formula; symmetry; system; method; remark; result
ruthenium interstitial in amorphous Sc2O3; -; net charge +4, Fermi energy at midgap, cell average over ground-state sites; DD-PBE0 on r²SCAN geometries; "not checked against measurements; a learned potential made the glass"; solution energy referenced to the isolated Ru atom -2.11 eV
In3AlAs4; P-43m; Pb incorporated on the In sublattice, chemically ordered alloy, growth conditions giving the lowest formation energy, Δμ(Pb) = -0.17 eV, Δμ(In) = -0.72 eV with respect to elemental Pb and In; r²SCAN+rVV10 with HSE06 band edges + a hydrogenic model with r²SCAN's band mass; not checked against measurements; formation energy (charge 0, Fermi level at VBM) 1.00 eV
am-Ga2O3; -; "O atom (bonded to 3 Ga; 3.15 Å from the defect) at interstitial H (charge +1; as a hydroxyl; nearest metals Ga at 2.4 Å, Ga at 2.5 Å, Ga at 2.7 Å, Ga at 3.0 Å and Ga at 3.5 Å)"; DFT (r2SCAN); "such values missed their lab check; a learned potential made the glass; includes a lasting rearrangement of the glass"; "electric quadrupole coupling constant C_Q of the O-17 nucleus 6.02 MHz; quadrupole asymmetry parameter η 0.25"
H3PO4-mediated Si–N bond cleavage in the Si(NH2)2(OH)-NHSiH3 cluster model of SiN_x in water; -; no added explicit water, 1 mol L⁻¹ etchant, associative reaction path; PBE0-D3(BJ)/SMD//B3LYP-D4; "this method missed its lab check; probably overstates the barrier, as another protonated group would leave first; ωB97M-V's Si-N barriers are far below those from measured etch rates"; "free energy of activation ΔG_act (25 °C, max. rise from reactants or any prior minimum) 45.1 kJ mol⁻¹; log10 of the pseudo-first-order Eyring rate constant per bond in s⁻¹ at 25 °C and 1 mol/L etchant 4.9"
perovskite-type BaTiO3 containing 1 K on Ba sites and 1 Ta on Ti sites per 8 formula units; -; SG Cm, 1 SQS, stress = 0, pseudocubic a ≤ b ≤ c; r²SCAN+rVV10; "not checked against measurements; the cell is polar, so this may be a frozen ferroelectric's response; includes local shifts around the defects"; ionic polarisation using formal charges 20.5 μC/cm²
cubic Sc2O3; Ia-3; vacancy of Sc next to interstitial H, charge 0, C1 symmetry, local vibrational mode: the 3rd highest of 4, mainly a stretch of O-O; DFT (r2SCAN); its lab check passed, but had no case like this; "vibrational frequency in the harmonic approximation 829 cm⁻¹; harmonic wavenumber after ¹⁶O → ¹⁸O isotopic substitution of the defect's oxygen 806 cm⁻¹; ω_harm (¹⁶O → ¹⁸O at an O 1.50 Å from the defect O) 806 cm⁻¹"
amorphous indium-zinc oxide (1:2 In:Zn); -; "Zn atom (bonded to 4 O; 2.93 Å from the defect) at interstitial H (charge -1; as a hydroxyl; nearest metals Zn at 2.5 Å, In at 2.8 Å, Zn at 2.9 Å, Zn at 3.1 Å and In at 3.1 Å)"; DFT (r2SCAN); "not checked against measurements; a learned potential made the glass; it may ionize in a larger cell; metals trap two of the electrons, and in HSE06 such forms are almost never as stable as charge +1; without the cell's charged background, about 0.2 eV higher per unit of positive charge; with the core hole its sign may differ"; "ΔE_B(Zn 1s, initial state) with respect to the pristine-film Zn average 0.17 eV; initial-state ΔBE(Zn 1s) vs. the same atom without the defect 0.13 eV"
HI(ads) on PhEt/Ru(0001) (PhEt coverage 1.3 nm⁻²); -; 1.59 nm² cell, PhEt: ethylbenzene; optB88-vdW//rev-vdW-DF2; "the same calculation in rev-vdW-DF2 missed its lab check on clean surfaces; an adsorbed state may be short-lived; the clean surface's cell may differ in width"; coverage-induced change in adsorption energy from the clean surface (positive if weaker) 0.01 eV